Computed values

r2SCAN ΔSCF on r2SCAN+rVV10 geometries run on α-cristobalite SiO2(101) with 4.9 single silanols per nm², N atom (in C9H23HfN3; bonded to 2 C and Hf) of the adsorbed product of the step O-Hf(NEtMe)3* + H → O-Hf(NEtMe)2(NMeCHMe)* + H2 (earlier: Hf(NEtMe)4 binds at O-H and loses NEtMe as HNEtMe), coverage 0.61 per nm² (remark: not checked against measurements; the product may have lower forms) finished: change in N 1s binding energy from its value for N bonded to 2 C and one Hf in tetrakis(ethylmethylamido)hafnium(IV) vapour = -0.12 eV, initial-state term ΔE_init of the N 1s binding-energy shift from N with 2 C and one Hf as nearest neighbours in Hf(NEtMe)4 vapour = 0.43 eV, final-state term ΔE_final of the N 1s binding-energy shift from N with 2 C and one Hf as nearest neighbours in Hf(NEtMe)4 vapour = -0.55 eV